First-principles data

Formula  Symmetry  Theory  Result
orthorhombic BiCa$_{3}$As  Pmmn, orthorhombic  r2SCAN+rVV10 shifted to the HSE06 gap  refractive index at 589 nm (along a) 3.80; refractive index at 589 nm (along b) 3.93; refractive index at 589 nm (along c) 4.44
InSn4Te5  Immm  r2SCAN+rVV10  volume 31 Å³/atom
monoclinic C$_{2}$H$_{4}$CdCl$_{2}$N$_{4}$  P2$_{1}$/c, monoclinic  r2SCAN+rVV10  energy above hull 83 meV/atom; cohesive energy 4.14 eV/atom; density 2.80 g/cm³
cubic RuLiRb$_{2}$F$_{6}$  Fm$\bar{3}$m, cubic  DFT (r2SCAN)  electrons per atom (filled shells, Rb 4p) 6.0; band centre from the valence band top (filled shells, Rb 4p) -10.02 eV; electrons per atom (filled shells, Ru 4d) 6.1; band centre from the valence band top (filled shells, Ru 4d) -2.36 eV; electrons per atom (filled shells, F 2p) 5.7; band centre from the valence band top (filled shells, F 2p) -5.03 eV
trigonal CaGeF$_{6}$  P312, trigonal  DFT (r2SCAN)  mean Bader charge (Ca) 1.73 e; mean Bader charge (Ge) 2.82 e; mean Bader charge (F) -0.76 e
monoclinic Ni$_{3}$La$_{2}$Si$_{2}$  C2/m, monoclinic  DFT (r2SCAN)  states at the Fermi level 0.65 per eV per atom
tetragonal Al$_{8}$Co$_{4}$Mg  I4/mmm, tetragonal  DFT (r2SCAN)  log moment slope with log volume 2.46; hydrostatic bulk modulus 133 GPa
cubic ScPd$_{3}$S$_{4}$  Pm$\bar{3}$n, cubic  DFT (r2SCAN)  reflectance (450 nm) 47 %; reflectance (550 nm) 43 %; reflectance (633 nm) 40 %; reflectance (650 nm) 39 %
Li4CoO4  P-1  r2SCAN+U  nearest neighbours (Co–O) 1.77 Å; nearest neighbours (Li–O) 1.94 Å
cubic SnRuCoNb  F$\bar{4}$3m, cubic  hybrid DFT (HSE06)  computed least direct gap 1.59 eV
tetragonal Nb$_{5}$Ti$_{2}$  I4/mmm, tetragonal  DFT (r2SCAN)  mean Bader charge (Ti) 0.55 e; mean Bader charge (Nb) -0.22 e
triclinic C$_{12}$H$_{22}$Co$_{5}$O$_{14}$  P$\bar{1}$, triclinic  r2SCAN+rVV10  electron effective mass 45.00 m_e
Sc2HfPd3Ge3  Amm2  DFT (r2SCAN)  reflectance (450 nm) 44 %; reflectance (550 nm) 45 %; reflectance (633 nm) 50 %; reflectance (650 nm) 49 %
cubic IrRuCr$_{4}$  F$\bar{4}$3m, cubic  DFT (r2SCAN)  mean Bader basin volume (Cr) 9.6 Å³; mean Bader basin volume (Ru) 15.8 Å³; mean Bader basin volume (Ir) 18.4 Å³
trigonal Al$_{8}$Zr$_{3}$Sc  P3m1, trigonal  DFT (r2SCAN)  colour CIELAB (L*) 79; colour CIELAB (a*) 0.00; colour CIELAB (b*) 2; colour CIELAB (C*) 2
AgCo3(HPO4)2(PO4)  C2/c  r2SCAN+U  electrons per atom (filled shells, Ag 4d) 9.9; band centre from the valence band top (filled shells, Ag 4d) -1.40 eV; electrons per atom (filled shells, Co 3d) 7.2; band centre from the valence band top (filled shells, Co 3d) -2.64 eV; electrons per atom (filled shells, H 1s) 0.4; band centre from the valence band top (filled shells, H 1s) -8.71 eV
orthorhombic AgRb$_{2}$Br$_{3}$  Pnma, orthorhombic  r2SCAN+rVV10  elastic constant (C44) 8.4 GPa; elastic constant (C55) 8.2 GPa; elastic constant (C66) 11.2 GPa
tetragonal AlInCu  P4/nmm, tetragonal  DFT (r2SCAN)  unscreened plasma energy of free electrons 7.67 eV; least unscreened plasma energy over polarisations 7.17 eV; lowest plasmon 13.32 eV; sunlight absorbed by an opaque piece 27 %; daylight through a 10 nm film 14 %; width of hyperbolic range 0.00 eV
tetragonal AuIr$_{4}$Y$_{5}$  P4/mmm, tetragonal  DFT (r2SCAN)  interband ε2 (3 eV) 8.0; interband ε2 (5 eV) 12
orthorhombic AgLa$_{4}$N  Pmmn, orthorhombic  DFT (r2SCAN)  interband ε2 (3 eV) 6.4; interband ε2 (5 eV) 4.4
orthorhombic Al$_{2}$Sr$_{5}$As$_{6}$  Pbam, orthorhombic  r2SCAN+rVV10  computed least direct gap 0.50 eV
cubic ScCu$_{3}$Ba$_{4}$O$_{9}$  Pm$\bar{3}$n, cubic  DFT (r2SCAN)  magnetic moment 0.0 μB/atom
orthorhombic Ce$_{2}$LiHO$_{3}$  Immm, orthorhombic  r2SCAN shifted to the HSE06 gap  refractive index at 589 nm (along a) 2.58; refractive index at 589 nm (along b) 2.69; refractive index at 589 nm (along c) 2.68
monoclinic InAu$_{2}$Sb  Pm, monoclinic  DFT (r2SCAN)  shear modulus 21.1 GPa; Young's modulus 58.2 GPa; Poisson ratio 0.38; density 11.9 g/cm³; hydrostatic bulk modulus 77.5 GPa; universal anisotropy index 2.4